Computed values

crystal  space group  case  theory  result
AlCd2Cu5  I4/mmm, No. 139  -  PBEsol  second-order elastic constant C33 148.2 GPa; second-order elastic constant C44 83.81 GPa; Poisson's ratio (Voigt–Reuss–Hill average) 0.342; longitudinal acoustic velocity (polycrystalline average) 4.613 km s⁻¹; transverse elastic wave velocity in the polycrystal 2.259 km s⁻¹; elastic Debye temperature θD 315.9 K
ZrW2S5Te  P3m1, No. 156  -  rVV10  second-order elastic constant C33 53.34 GPa; second-order elastic constant C44 10.69 GPa; Poisson's ratio (Voigt–Reuss–Hill average) 0.279
Al6Cu2CoRu  P3m1, No. 156  -  HSE06  second-order elastic constant C33 284.5 GPa; second-order elastic constant C44 78.03 GPa; Poisson's ratio (Voigt–Reuss–Hill average) 0.247; longitudinal acoustic velocity (polycrystalline average) 6.824 km s⁻¹; transverse elastic wave velocity in the polycrystal 3.954 km s⁻¹; elastic Debye temperature θD 535.4 K
PbGe2SeTe2  I4/mmm, No. 139  -  PBEsol  second-order elastic constant C33 149.9 GPa; second-order elastic constant C44 0.87 GPa; Poisson's ratio (Voigt–Reuss–Hill average) 0.343
HgMgBa6  I4/mmm, No. 139  -  HSE06  second-order elastic constant C33 16.49 GPa; second-order elastic constant C44 8.24 GPa; Poisson's ratio (Voigt–Reuss–Hill average) 0.220; longitudinal acoustic velocity (polycrystalline average) 2.297 km s⁻¹; transverse elastic wave velocity in the polycrystal 1.376 km s⁻¹; elastic Debye temperature θD 120.1 K
BeMg3N2O  P4/mmm, No. 123  -  PBEsol  second-order elastic constant C33 321.3 GPa; second-order elastic constant C44 43.45 GPa; Poisson's ratio (Voigt–Reuss–Hill average) 0.267; longitudinal acoustic velocity (polycrystalline average) 8.817 km s⁻¹; transverse elastic wave velocity in the polycrystal 4.973 km s⁻¹; elastic Debye temperature θD 758.5 K
Ti2CoPtSi2  R3m  on the lattice of Ti2CoNiSi2  r2SCAN  second-order elastic constant C33 317.8 GPa; second-order elastic constant C44 56.63 GPa; Poisson's ratio (Voigt–Reuss–Hill average) 0.389; longitudinal acoustic velocity (polycrystalline average) 6.246 km s⁻¹; transverse elastic wave velocity in the polycrystal 2.661 km s⁻¹; elastic Debye temperature θD 367.3 K
Pd2Pt2Ba2Sb3  I-4m2, No. 119  -  r2SCAN  second-order elastic constant C33 135.5 GPa; second-order elastic constant C44 31.11 GPa; Poisson's ratio (Voigt–Reuss–Hill average) 0.335; longitudinal acoustic velocity (polycrystalline average) 3.684 km s⁻¹; transverse elastic wave velocity in the polycrystal 1.834 km s⁻¹; elastic Debye temperature θD 207.8 K